Computed values

r²SCAN predicts that the carbon-silicon pair (C_{O}–Si_{Hf}) in ferroelectric orthorhombic HfO2 (charge +1, at a 4-fold site of O, C1 symmetry, atom: the defect's Si, with 3 O and 1 C as neighbours) has a highest local vibrational mode (LVM) frequency with only this atom allowed to move of 630 cm⁻¹, an Einstein wavenumber along the intermediate principal axis (all other atoms fixed) of 609 cm⁻¹ and an Einstein-oscillator wavenumber ν̃_E for one atom vibrating along its axis of smallest force constant in an otherwise rigid lattice of 519 cm⁻¹.
r²SCAN gives the silicon-hydrogen pair (Si_{Al}–H_{i}) in theta-Al2O3 (charge 0, C1 symmetry, atom: the defect's H, with 1 Si and 1 Al as neighbours) a highest local vibrational mode (LVM) frequency with only this atom allowed to move of 2199 cm⁻¹, an Einstein wavenumber along the intermediate principal axis (all other atoms fixed) of 1727 cm⁻¹ and an Einstein-oscillator wavenumber ν̃_E for one atom vibrating along its axis of smallest force constant in an otherwise rigid lattice of 1293 cm⁻¹.
r²SCAN gives a defect pair of a silicon antisite on the carbon site and vanadium incorporated on the silicon sublattice in 4H-CSi (4H polytype, charge 0, Cs but nearly C3v symmetry, atom: the defect's Si, with 3 Si and 1 V as neighbours) a highest local vibrational mode (LVM) frequency with only this atom allowed to move of 477 cm⁻¹, an Einstein wavenumber along the intermediate principal axis (all other atoms fixed) of 468 cm⁻¹ and an Einstein-oscillator wavenumber ν̃_E for one atom vibrating along its axis of smallest force constant in an otherwise rigid lattice of 464 cm⁻¹.
r²SCAN gives the fluorine-hydrogen pair (F_{O}–H_{i}) in bixbyite O3Y2 (charge 0, C1 symmetry, atom: the defect's F, with 4 Y and 3 O as neighbours) a highest local vibrational mode (LVM) frequency with only this atom allowed to move of 342 cm⁻¹, an Einstein wavenumber along the intermediate principal axis (all other atoms fixed) of 260 cm⁻¹ and an Einstein-oscillator wavenumber ν̃_E for one atom vibrating along its axis of smallest force constant in an otherwise rigid lattice of 218 cm⁻¹.
RPBE at r2SCAN's lattice predicts that the silicon-vacancy pair (Si_{B}–V_{B}) in cubic BN (space group No. 216) (charge -2, Cs symmetry, atom: the defect's Si, with 4 N as neighbours) has a highest local vibrational mode (LVM) frequency with only this atom allowed to move of 777 cm⁻¹.
r²SCAN gives the nitrogen-nitrogen pair (N_{i}–N_{i}) in AlN (charge +2, Cs symmetry, atom: one of the defect's two N, with 2 N and 1 Al as neighbours) a highest local vibrational mode (LVM) frequency with only this atom allowed to move of 1186 cm⁻¹, an Einstein wavenumber along the intermediate principal axis (all other atoms fixed) of 1036 cm⁻¹ and an Einstein-oscillator wavenumber ν̃_E for one atom vibrating along its axis of smallest force constant in an otherwise rigid lattice of 441 cm⁻¹.